a-Al2O3 with a surface OH coverage of 7.2 per nm², reaction O-[C4H11Si]* + MoCl5 → O-MoCl4* + [C4H11Si]Cl at a full inhibitor layer of butylsilane (bound by SiH3(nBu) + H* → SiC4H11* + H2; 2.7 per nm²), 1.11 nm² cell
functional: optB88-vdW//r²SCAN+rVV10
remark: not checked against measurements; an unconfirmed saddle; one patch of a glass that a learned potential made; the slab has a lower form
saddle-point energy relative to the isolated reactants: -0.49 eV
E_TS − E_IS, with the adsorbed state as initial state (IS): 0.67 eV

clean (100) surface of TiN, reaction [C5HF6O2]* + MoO2Cl2 → Cl* + [C5HF6O2]MoO2Cl* at a full inhibitor layer of hexafluoroacetylacetone (enol) (bound by Hhfac → C5HO2F6* + ½ H2; 2.8 per nm²), 1.78 nm² cell
functional: optB88-vdW//r²SCAN+rVV10
remark: not checked against measurements; its electronic state is in doubt; other bonds change too
reaction energy from the separated reactants to the adsorbed products: 0.46 eV

Cl substituting for Si at the coincidence interface of B20 CoSi(001) with Ti-terminated TiN(111), one solute atom per 1.15 nm², matched at 6:15 surface cells, rotated by 0°, TiN strained by 1.5% and -2.4%
functional: r2SCAN meta-GGA
remark: not checked against measurements; an idealized interface, with no sites tried inside the TiN; may not be fully relaxed; the host has moments that may be an artifact; the interface was relaxed in a higher electronic state; the conductor would break within itself first
E_seg,FS (substitutional site in bulk CoSi, solute on the CoSi fracture surface, negative if favourable): -5.32 eV

GaEt3 adsorbed on α-cristobalite SiO2(101) with 2.4 OSiMe3 and 2.4 OH per nm², coverage 0.61 per nm², intact
functional: r²SCAN+rVV10
remark: distant slab atoms move, so it may depend on the cell's size; one of several forms of this termination
adsorbate charge state from Bader charge analysis (net charge, electron gain negative): -0.01 e
ΔE_vac on adsorption: 0.14 eV

HfCl4 on Si(111) terminated by one H atom per surface Si atom, coverage 0.87 per nm², intact
functional: RPA@PBEsol//r²SCAN+rVV10
remark: not checked against measurements
adsorption energy (negative if bound): -0.30 eV

gaseous RhOBr2⁺, cation of: dibromooxorhodium
functional: ωB97M-V//ωB97X-D3(BJ)
spin multiplicity of the ground state: 3

low-density a-InGaZnO4 (ρ = 5.53 g/cm³), Ga atom (bonded to 4 O at 1.83 to 1.94 Å), defect-free, quenched sample 3
functional: LAK on r²SCAN geometries
remark: such values missed their lab check; a learned potential made the glass
⁷¹Ga quadrupolar coupling constant C_Q: 22.7 MHz

Al atom dissolved interstitially in amorphous Y2O3, charge +1, mean over cells
functional: r²SCAN+rVV10 on r²SCAN geometries
remark: not checked against measurements; a learned potential made the glass; charge or spin leaves the guest in some cells; a saddle is unconfirmed; a lower path may be missing
effective migration barrier over 10 Å, measured from the lowest site: 3.62 eV

bare Al(111), surface Al atom (bonded to 8 Al, and to O of the adsorbate; level with the adsorbate-free surface's top heavy atom; one of 2 alike) beside the adsorbed product of the step MoO2Cl2 → MoOCl2* + O*, coverage 0.91 per nm²
functional: r²SCAN ΔSCF on r²SCAN+rVV10 geometries
remark: its lab check passed, but had no case like this; the product may have lower forms
Al 2p3/2 core-level binding energy (CLBE, Fermi-level reference, aligned to one measured peak): 73.09 eV
E_B(Al 2p3/2) − E_B(substrate Al 2p3/2): 0.44 eV
initial-state component of the Al 2p3/2 binding energy shift with respect to the substrate line: 0.34 eV
final-state component of the Al 2p3/2 CLS (referenced to the substrate line): 0.10 eV

Si27C18O45H54 supercell representing low-k OSG (SiCOH) with 2 terminal methyls per 3 Si, reaction Si-CH3 + HBr → Si-Br + CH4 of one molecule with one Si-CH3 bond, at one 1.83 Å bond picked for a low transition state, with the attacked Si bonded to 3 O and 1 C, and the leaving C to 3 H and 1 Si at angles of 110°, 110° and 113° to the bond
functional: transition-state theory on r²SCAN+rVV10
remark: not checked against measurements; the glass is a bond-switching model; no tunnelling or back reaction
log₁₀ A (pre-exponential factor A in s⁻¹, with zero-point correction, 25 °C): 11.8
log10(k/s⁻¹) at 400 °C, with the molecule already next to the bond: 0.8
common logarithm of the rate per bond in s⁻¹ at sorption equilibrium with 1 bar of gas at 400 °C: -4.1
log₁₀ A (pre-exponential factor A in s⁻¹, with zero-point correction, 400 °C): 12.3
log10(k/s⁻¹) at 900 °C, with the molecule already next to the bond: 5.8
common logarithm of the rate per bond in s⁻¹ at sorption equilibrium with 1 bar of gas at 900 °C: 0.2

Mo(NH)(PF3)* → MoN(PF3)* + H* on the Mo/N-terminated β-Mo2N(001) surface
functional: rev-vdW-DF2
remark: this method puts whole depositions too far uphill
ΔE of reaction with adsorbates at infinite separation: 0.24 eV

amorphous phase of In-Ga-Zn-O with 1:3:6 cation stoichiometry, Ga atom (bonded to 4 O; to 5 O without the defect; 2.24 Å from the defect) at an O vacancy holding one H (charge -1; as H on metal; the missing O was bonded to 2 Ga and 2 Zn; nearest metals Ga at 1.8 Å, Ga at 2.2 Å, Zn at 2.4 Å, Zn at 2.6 Å and Zn at 2.9 Å)
functional: LAK on r²SCAN geometries
remark: such values missed their lab check; a learned potential made the glass; metals trap two of the electrons, and in HSE06 such forms are almost never as stable as charge +1
⁷¹Ga quadrupolar coupling constant C_Q: 11.7 MHz